DFT results

With r2SCAN, we obtain for Ge at the Σ9 (114)[1-10] symmetric tilt grain boundary in bcc Mo (one solute atom per 0.84 nm²) (remark: not checked against measurements) an E_seg^FS (substitutional site in bulk Mo → as-cleaved surface site, negative = bound) of -2.35 eV.